Calculated properties

Q: What does PET-OMAD-S (machine-learned potential) give for the (11-20) surface of Ca2N [R-3m] (10.7 Å film)?
A: The surface energy γ is 0.74 J m-2.

Task: estimate the PBEsol result for the (112̄0) rhombohedral ZnAl₃C₃ surface [R3m, No. 160] (8.4 Å film).
Answer: surface energy γ 1.89 J m-2

Q: What does revPBE give for the (110) surface of Au [Fm-3m] (13.3 Å film) (remark: doubtful: it includes the strain energy of another functional's geometry)?
A: The surface energy γ is 1.10 J m-2.
As measured, Au (fcc, Fm-3m) has a mean surface energy of 1.4 J/m².

Q: What does PBE give for the (100) monoclinic ordered GeS₀.₇₅Se₁.₂₅ surface [C2, No. 5] (5.1 Å film)?
A: The surface energy γ is 0.12 J m-2.

Q: What does PBEsol give for the (010) alpha-HGaO₂ surface (7.4 Å film)?
A: The surface energy γ is 1.37 J m-2.

Q: What does AM05 give for the (0001) hexagonal MnZn₃ surface [P6₃/mmc, No. 194] (8.7 Å film) (remark: doubtful: it includes the strain energy of another functional's geometry)?
A: The surface energy γ is 1.26 J m-2.

Task: estimate the PET-MAD-S 1.6 (machine-learned potential) result for the (110) surface of K [Im-3m] (7.5 Å film).
Answer: surface energy γ 0.11 J m-2
When K (bcc, Im-3m) is measured, the mean surface energy is 0.149 J/m².

Task: estimate the PBEsol result for the (001) surface of AuSn2 [Pbca] (11.8 Å film).
Answer: surface energy γ 0.62 J m-2

Task: estimate the PBEsol result for the (112̄0) CuPt-type GaAs₀.₅Sb₀.₅ surface (8.3 Å film).
Answer: surface energy γ 0.56 J m-2

Q: What does LDA give for the (100) tetragonal Ni₂MnGa surface [I4/mmm, No. 139] (5.6 Å film) (remark: doubtful: it includes the strain energy of another functional's geometry)?
A: The surface energy γ is 2.33 J m-2.

Task: estimate the PBE result for the (112̄0) hcp Cu surface (6.4 Å film).
Answer: surface energy γ 1.52 J m-2
Measurements on Cu (Fm-3m) find a mean surface energy of 1.73 J/m² (at high temperature, zero creep).

Task: estimate the rev-vdW-DF2 result for the (100) antiferrodistortive SrTiO₃ surface (8.2 Å film) (remark: doubtful: it includes the strain energy of another functional's geometry).
Answer: surface energy γ 1.34 J m-2

Q: What does PBE give for the (111) surface of Ni3In [Pm-3m] (6.5 Å film)?
A: The surface energy γ is 1.27 J m-2.

Q: What does SevenNet-l3i5 (machine-learned potential) give for the (110) cubic PtNiSi surface [F4̄3m, No. 216] (9.8 Å film)?
A: The surface energy γ is 1.30 J m-2.

Q: What does revPBE give for the (100) monoclinic NiFe surface [C2/m, No. 12] (16.5 Å film) (remark: doubtful: it includes the strain energy of another functional's geometry)?
A: The surface energy γ is 1.75 J m-2.

Task: estimate the PBEsol result for the (001) B1 CdO surface (18.8 Å film).
Answer: surface energy γ 0.68 J m-2
Experimentally, CdO (Fm-3m) has a mean surface energy of 0.5 J/m² (rough surface enthalpy from heat of dissolution of powder, heat of solution calorimetry).